First-principles data

| crystal | system | method | remark | result |
|---|---|---|---|---|
| breaking of the Ge-Si bond in a cluster model of SiGe, Ge(SiH3)(OH)F-SiH3, on reaction with F⁻ in the aqueous phase | 1 M etchant, 3 more waters treated explicitly, associative channel, distinct from the lowest-lying path found | ωB97M-V/C-PCM//B3LYP-D4 | this method missed its lab check; rough, as a constrained structure stands in for a saddle; ωB97M-V's barriers for Ge and SiGe are far above those from measured etch rates | Gibbs energy barrier at 25 °C (largest rise from the reactants or any minimum reached first) 120.6 kJ/mol |
| NH4⁺-assisted cleavage by F⁻ of the Ge–Si bond in a GeH2(OH)-SiH3 cluster representing SiGe in water | 3 more explicit waters, c(etchant) = 1 mol/L, etchant preassembled, direct reaction with no adduct, alternative to the lowest route found | LC-ωPBE-D3(BJ)/SMD//B3LYP-D4 | this method missed its lab check; rough, as a constrained structure stands in for a saddle; ωB97M-V's barriers for Ge and SiGe are far above those from measured etch rates | Gibbs energy barrier at 25 °C (largest rise from the reactants or any minimum reached first) 154.9 kJ/mol |
| the aqueous cleavage of the Si-C bond of Si(OH)3-CH3 (a cluster model of a low-k organosilicate) by HF | no further explicit waters, etchant at 1 mol/L, an alternative to the lowest path found, direct path with no adduct | PBE0-D3(BJ)/SMD//B3LYP-D4 | this method missed its lab check | Gibbs energy barrier at 25 °C (largest rise from the reactants or any minimum reached first) 163.3 kJ/mol |
| the aqueous oxidation of the Ge-Si bond of GeH(OH)2-SiH3 (a cluster model of SiGe) by ClO⁻ | 3 further explicit waters, etchant at 1 mol/L, multistep oxidation | PBE0-D3(BJ)/SMD//B3LYP-D4 | this method missed its lab check; only the oxidant's O transfer was searched, and its Cl transfer may be much faster; ωB97M-V's barriers for Ge and SiGe are far above those from measured etch rates | Gibbs energy barrier at 25 °C (largest rise from the reactants or any minimum reached first) 38.5 kJ/mol; log10 of the Eyring rate per bond in s⁻¹ (25 °C, 1 mol/L of etchant) 6.0 |
| Si-H oxidation at an edge SiH-H site of an H-terminated Si₁₀ cluster model of Si(100), by aqueous H2O2/HCl | 3 extra waters included explicitly, relative to the preassociated etchant at 1 M, single-step oxidation path | LC-ωPBE-D3(BJ)/SMD//B3LYP-D4 | this method missed its lab check | Gibbs energy barrier at 25 °C (largest rise from the reactants or any minimum reached first) 160.8 kJ/mol; log10 of the Eyring rate per bond in s⁻¹ (25 °C, 1 mol/L of preassociated etchant) -15.4 |
| wet-etch scission of the Si-N bond in the silicon-rich nitride cluster Si(SiH3)2(NH2)-NHSiH3 by HF2⁻ | microsolvated by 3 extra waters, 1 mol/L etchant, associative route | LC-ωPBE-D3(BJ)/SMD//B3LYP-D4 | this method missed its lab check; probably overstates the barrier, as another protonated group would leave first; ωB97M-V's Si-N barriers are far below those from measured etch rates | Gibbs energy barrier at 25 °C (largest rise from the reactants or any minimum reached first) 59.2 kJ/mol; log10 of the Eyring rate per bond in s⁻¹ (25 °C, 1 mol/L of etchant) 2.4 |
| Si-H bond oxidation by aqueous ClO⁻ (SiGe cluster model SiH(GeH3)2-H) | 1 M etchant, +3 explicit H2O, multi-step oxidation | ωB97M-V/SMD//B3LYP-D4 | this method missed its lab check; only the oxidant's O transfer was searched, and its Cl transfer may be much faster | Gibbs energy barrier at 25 °C (largest rise from the reactants or any minimum reached first) 100.4 kJ/mol; log10 of the Eyring rate per bond in s⁻¹ (25 °C, 1 mol/L of etchant) -4.8; log10 of the second-order Eyring rate constant per bond in L mol⁻¹ s⁻¹ (25 °C, dilute limit) -4.8 |
| wet chemical oxidation of the Si-Si bond in silicon (cluster model SiH(SiH3)(OH)-SiH3) by aqueous ClO⁻ | 3 addl. explicit H2O, 1 M etchant, alt. path (not lowest found), stepwise oxidation | ωB97M-V/C-PCM//B3LYP-D4 | this method missed its lab check; only the oxidant's O transfer was searched, and its Cl transfer may be much faster | Gibbs energy barrier at 25 °C (largest rise from the reactants or any minimum reached first) 37.8 kJ/mol |
| Si-O hydrolysis at SiF2-O in ring SiF2O(SiH2O) (model cluster of strained SiO2), H3PO4-assisted, aqueous | 1 M etchant, 3 more waters treated explicitly, associative channel, distinct from the lowest-lying path found | r2SCAN-D4/SMD//B3LYP-D4 | this method missed its lab check; rough, as a constrained structure stands in for a saddle | Gibbs energy barrier at 25 °C (largest rise from the reactants or any minimum reached first) 25.0 kJ/mol |
| combined HF and H3O⁺ cleavage of the Si-O bond of Si(CH2CH2CF3)(CH3)2-OSiH3, a cluster model of a silylated oxide or low-k film, in water | 3 more waters included explicitly, 1 mol dm⁻³ etchant with its components already associated, proceeds directly with no adduct | PBE0-D3(BJ)/SMD//B3LYP-D4 | this method missed its lab check | Gibbs energy barrier at 25 °C (largest rise from the reactants or any minimum reached first) 89.1 kJ/mol; log10 of the Eyring rate per bond in s⁻¹ (25 °C, 1 mol/L of preassociated etchant) -2.8 |
| OH⁻ attack on a Si(OSiH3)F2-OSiH3 cluster representing SiO2 with Si–O bond rupture in aqueous medium | microsolvated by 2 extra waters, 1 mol/L etchant, associative route | DLPNO-CCSD(T)/CBS//B3LYP-D4 plus ωB97M-V/SMD solvation | this method missed its lab check | Gibbs energy barrier at 25 °C (largest rise from the reactants or any minimum reached first) 62.0 kJ/mol; log10 of the Eyring rate per bond in s⁻¹ (25 °C, 1 mol/L of etchant) 1.9 |
| the aqueous cleavage of the Si-O bond of Si(OH)3-OH by water (helped by H2SO4) | 3 further explicit waters, etchant at 1 mol/L, its parts already together, an alternative to the lowest path found, associative path | ωB97M-V/C-PCM//B3LYP-D4 | this method missed its lab check | Gibbs energy barrier at 25 °C (largest rise from the reactants or any minimum reached first) 63.7 kJ/mol |
| water-induced Si–Si bond scission in the SiH2(SiH3)-SiH3 cluster model of silicon in aqueous solution | in neat water with 6 additional explicit waters, direct route without adduct formation | LC-ωPBE-D3(BJ)/SMD//B3LYP-D4 | this method missed its lab check | Gibbs energy barrier at 25 °C (largest rise from the reactants or any minimum reached first) 125.4 kJ/mol; log10 of the Eyring rate per bond in s⁻¹ (25 °C, in pure water) -9.2 |
| the aqueous oxidation of the In-P bond of In(OH)2(H2O)-PH2 (a cluster model of InP) by H2O2 with H3O⁺ | 3 further explicit waters, etchant at 1 mol/L, its parts already together, multistep oxidation | r2SCAN-D4/SMD//B3LYP-D4 | this method missed its lab check; the metal has fewer neighbors than in many solids, so may react far more easily than its film; the metal may hold too few waters; ωB97M-V's barriers on metals are below measured ones | Gibbs energy barrier at 25 °C (largest rise from the reactants or any minimum reached first) 60.4 kJ/mol; log10 of the Eyring rate per bond in s⁻¹ (25 °C, 1 mol/L of preassociated etchant) 2.2 |
| silicon nitride wet-etch step in which two HF molecules cleave the Si-N bond of the model cluster Si(NH2)(OH)2-N(SiH3)2 in water | explicit solvation by 3 extra waters, 1 molar etchant in preassociated form, associative channel | PBE0-D3(BJ)/SMD//B3LYP-D4 | this method missed its lab check; probably overstates the barrier, as another protonated group would leave first; ωB97M-V's Si-N barriers are far below those from measured etch rates | Gibbs energy barrier at 25 °C (largest rise from the reactants or any minimum reached first) 36.0 kJ/mol; log10 of the Eyring rate per bond in s⁻¹ (25 °C, 1 mol/L of preassociated etchant) 6.5 |
| the aqueous cleavage of the Si-N bond of SiF3-NHSiH3 (a cluster model of silicon nitride) by H3PO4 | 6 further explicit waters, etchant at 1 mol/L, an alternative to the lowest path found, associative path | PBE0-D3(BJ)/SMD//B3LYP-D4 | this method missed its lab check; rough, as a constrained structure stands in for a saddle; ωB97M-V's Si-N barriers are far below those from measured etch rates | Gibbs energy barrier at 25 °C (largest rise from the reactants or any minimum reached first) 41.2 kJ/mol |
| H3PO4 attack on a Si(OH)2F-OSi(OH)3 cluster representing SiO2 with Si–O bond rupture in aqueous medium | 1 M etchant, 6 more waters treated explicitly, associative channel, distinct from the lowest-lying path found | LC-ωPBE-D3(BJ)/SMD//B3LYP-D4 | this method missed its lab check | Gibbs energy barrier at 25 °C (largest rise from the reactants or any minimum reached first) 51.8 kJ/mol |
| wet-chemical oxidation of the Si-Si bond in the SiGe model cluster SiF3-Si(SiH3)2GeH3 by aqueous peracetic acid | 1 M etchant, +3 explicit H2O, multi-step oxidation | r2SCAN-D4/SMD//B3LYP-D4 | this method missed its lab check | Gibbs energy barrier at 25 °C (largest rise from the reactants or any minimum reached first) 25.5 kJ/mol; log10 of the Eyring rate per bond in s⁻¹ (25 °C, 1 mol/L of etchant) 8.3 |
| the aqueous cleavage of the Si-O bond of SiF3-OSi(OH)3 (a cluster model of SiO2) by H3PO4 | no further explicit waters, etchant at 1 mol/L, associative path | r2SCAN-D4/SMD//B3LYP-D4 | this method missed its lab check | Gibbs energy barrier at 25 °C (largest rise from the reactants or any minimum reached first) 54.9 kJ/mol; log10 of the Eyring rate per bond in s⁻¹ (25 °C, 1 mol/L of etchant) 3.2 |
| breaking of the Ge-O bond in a cluster model of GeO, Ge(OH)-OGeOH, on reaction with F⁻ in the aqueous phase | microsolvated by 3 extra waters, 1 mol/L etchant, associative route | PBE0-D3(BJ)/SMD//B3LYP-D4 | this method missed its lab check; counts from a minimum that may not be reached | Gibbs energy barrier at 25 °C (largest rise from the reactants or any minimum reached first, even off the path) 64.0 kJ/mol; log10 of the Eyring rate per bond in s⁻¹ (25 °C, 1 mol/L of etchant) 1.6 |
| aqueous-phase B–O bond breaking in the BF2-OSi(OH)3 borosilicate-glass cluster model by two molecules of HF | explicit solvation by 3 extra waters, 1 molar etchant in preassociated form, associative channel | r2SCAN-D4/SMD//B3LYP-D4 | this method missed its lab check; rough, as its top isn't a saddle | Gibbs energy barrier at 25 °C (largest rise from the reactants or any minimum reached first) 82.4 kJ/mol; log10 of the Eyring rate per bond in s⁻¹ (25 °C, 1 mol/L of preassociated etchant) -1.6 |
| aqueous cleavage of the Ti-N bond of Ti(NH2)3-NHTi(NH2)3 (a cluster model of a nitrogen-rich nitride of Ti) by HO2⁻ (keeping its O-O bond) | 3 additional explicit H₂O, etchant at 1 mol L⁻¹, path starting with binding of the new group at the metal center | ωB97M-V/C-PCM//B3LYP-D4 | this method missed its lab check; the metal has fewer neighbors than in many solids, so may react far more easily than its film; the metal may hold too few waters; ωB97M-V's barriers on metals are below measured ones; forms with a further bridge, which can be much lower, were left out | Gibbs energy barrier at 25 °C (largest rise from the reactants or any minimum reached first) 34.7 kJ/mol; log10 of the Eyring rate per bond in s⁻¹ (25 °C, 1 mol/L of etchant) 6.7 |
| aqueous ZrF3-OZr(OH)3 + HF + H3O⁺ reaction (Zr–O cleavage, ZrO2 cluster model) | 3 additional explicit water molecules, 1 M pre-associated etchant, alternative to the lowest pathway found, incoming group binds to the metal first | PBE0-D3(BJ)/SMD//B3LYP-D4 | this method missed its lab check; the metal has fewer neighbors than in many solids, so may react far more easily than its film; the metal may hold too few waters; ωB97M-V's barriers on metals are below measured ones; forms with a further bridge, which can be much lower, were left out | Gibbs energy barrier at 25 °C (largest rise from the reactants or any minimum reached first) 43.5 kJ/mol |
| aqueous cleavage of the Ge-Ge bond of GeH(GeH3)2-GeH3 (a cluster model of germanium) by F⁻ with NH4⁺ | 3 more waters included explicitly, 1 mol dm⁻³ etchant with its components already associated, proceeds directly with no adduct | LC-ωPBE-D3(BJ)/SMD//B3LYP-D4 | this method missed its lab check; ωB97M-V's barriers for Ge and SiGe are far above those from measured etch rates | Gibbs energy barrier at 25 °C (largest rise from the reactants or any minimum reached first) 170.7 kJ/mol; log10 of the Eyring rate per bond in s⁻¹ (25 °C, 1 mol/L of preassociated etchant) -17.1 |
| breaking of the Hf-O bond in a cluster model of HfO2, HfF3-OHf(OH)3, on reaction with F⁻ in the aqueous phase | 3 additional explicit H₂O, etchant at 1 mol L⁻¹, path starting with binding of the new group at the metal center | ωB97M-V/SMD//B3LYP-D4 | this method missed its lab check; the metal has fewer neighbors than in many solids, so may react far more easily than its film; the metal may hold too few waters; ωB97M-V's barriers on metals are below measured ones; forms with a further bridge, which can be much lower, were left out | Gibbs energy barrier at 25 °C (largest rise from the reactants or any minimum reached first) 71.9 kJ/mol; log10 of the Eyring rate per bond in s⁻¹ (25 °C, 1 mol/L of etchant) 0.2 |
| the aqueous cleavage of the Ge-O bond of GeF3-OSi(OH)3 (a cluster model of a silicate of Ge) by H3PO4 | 3 further explicit waters, etchant at 1 mol/L, associative path | ωB97M-V/C-PCM//B3LYP-D4 | this method missed its lab check | Gibbs energy barrier at 25 °C (largest rise from the reactants or any minimum reached first) 65.7 kJ/mol; log10 of the Eyring rate per bond in s⁻¹ (25 °C, 1 mol/L of etchant) 1.3 |
| HF2⁻ attack on a Si(GeH3)(OH)2-GeH3 cluster representing SiGe with Si–Ge bond rupture in aqueous medium | microsolvated by 4 extra waters, 1 mol/L etchant, associative route | LC-ωPBE-D3(BJ)/SMD//B3LYP-D4 | this method missed its lab check; ωB97M-V's barriers for Ge and SiGe are far above those from measured etch rates | Gibbs energy barrier at 25 °C (largest rise from the reactants or any minimum reached first) 53.8 kJ/mol; log10 of the Eyring rate per bond in s⁻¹ (25 °C, 1 mol/L of etchant) 3.4 |
| oxidation by aqueous H2O2 plus F⁻ anion of the Si-Si back bond of SiH(OH)-Si on an edge of an H-capped Si10 cluster ((100) model) | +3 explicit H2O, [preassociated etchant] = 1 M, stepwise oxidation | ωB97M-V/C-PCM//B3LYP-D4 | this method missed its lab check | Gibbs energy barrier at 25 °C (largest rise from the reactants or any minimum reached first) 58.8 kJ/mol; log10 of the Eyring rate per bond in s⁻¹ (25 °C, 1 mol/L of preassociated etchant) 2.5 |
| SiF3–OSi(OH)3 + H2O (aqueous Si–O cleavage assisted by HF, SiO2 cluster model) | microsolvated by 3 extra waters, 1 mol/L etchant, associative route | r2SCAN-D4/SMD//B3LYP-D4 | this method missed its lab check; another of the molecules may react from a side branch more easily | Gibbs energy barrier at 25 °C (largest rise from the reactants or any minimum reached first) 29.2 kJ/mol; log10 of the Eyring rate per bond in s⁻¹ (25 °C, 1 mol/L of etchant) 7.7 |
| the aqueous cleavage of the Si-Ge bond of Si(GeH3)2(OH)-GeH3 (a cluster model of SiGe) by HF2⁻ with NH4⁺ | 3 further explicit waters, etchant at 1 mol/L, its parts already together, associative path | ωB97M-V/C-PCM//B3LYP-D4 | this method missed its lab check; ωB97M-V's barriers for Ge and SiGe are far above those from measured etch rates | Gibbs energy barrier at 25 °C (largest rise from the reactants or any minimum reached first) 65.2 kJ/mol; log10 of the Eyring rate per bond in s⁻¹ (25 °C, 1 mol/L of preassociated etchant) 1.4 |
| HF attack on a Ti(OH)3-OTi(OH)3 cluster representing TiO2 with Ti–O bond rupture in aqueous medium | 3 additional explicit H₂O, etchant at 1 mol L⁻¹, path starting with binding of the new group at the metal center | r2SCAN-D4/SMD//B3LYP-D4 | this method missed its lab check; the metal has fewer neighbors than in many solids, so may react far more easily than its film; the metal may hold too few waters; ωB97M-V's barriers on metals are below measured ones; forms with a further bridge, which can be much lower, were left out | Gibbs energy barrier at 25 °C (largest rise from the reactants or any minimum reached first) 54.6 kJ/mol; log10 of the Eyring rate per bond in s⁻¹ (25 °C, 1 mol/L of etchant) 3.2 |
| the aqueous oxidation of the Si-H bond of SiH2(CH3)-H (a cluster model of hydrogen-rich SiC or SiCO) by peracetic acid | 3 further explicit waters, etchant at 1 mol/L, an alternative to the lowest path found, one-step oxidation | ωB97M-V/C-PCM//B3LYP-D4 | this method missed its lab check | Gibbs energy barrier at 25 °C (largest rise from the reactants or any minimum reached first) 156.6 kJ/mol |